Simulation summary

Task: estimate the HISS result for V_O in low-density a-InGaZnO$_{4}$ (4.75 g/cm³) (Δμ = 0 relative to ½O$_{2}$, E$_{F}$ = CBM, sample 2 with 168 atoms) (remark: a learned potential made the glass; not checked against measurements).
Answer: defect formation energy at the lowest-energy site, q = +2 3.63 eV

Task: estimate the HISS result for H_i in a-In-Si-Zn-O (In:Si:Zn = 3:1:2) (Δμ = 0 relative to ½H$_{2}$, E$_{F}$ = CBM, sample 2 with 145 atoms) (remark: a learned potential made the glass; not checked against measurements).
Answer: defect formation energy at the lowest-energy site, q = +1 -0.80 eV and most-stable-site formation energy (charge -1, only hydridic H counted at -1) -0.09 eV

Q: What does HSE give for H_i in a-In-Hf-Zn-O (In:Hf:Zn = 3:1:2) (Δμ = 0 relative to ½H$_{2}$, E$_{F}$ = CBM, sample 6 with 145 atoms) (remark: a learned potential made the glass; not checked against measurements)?
A: The defect formation energy at the lowest-energy site, q = +1 is -1.24 eV and the most-stable-site formation energy (charge -1, only hydridic H counted at -1) is 0.37 eV.

Q: What does DD-PBE0 give for H_i in a-In-Al-Zn-O (In:Al:Zn = 3:1:2) (Δμ = 0 relative to ½H$_{2}$, E$_{F}$ = CBM, sample 3 with 154 atoms) (remark: a learned potential made the glass; not checked against measurements)?
A: The defect formation energy at the lowest-energy site, q = +1 is -0.89 eV, the most-stable-site formation energy (charge -1, only hydridic H counted at -1) is 0.33 eV and the minimum formation energy across sites in the -1 charge state (O–H configuration with two electrons trapped nearby) is -0.19 eV.